- pyrite-type cobalt phosphosulphide: PBEsol+U volume 12.8 Å³ per atom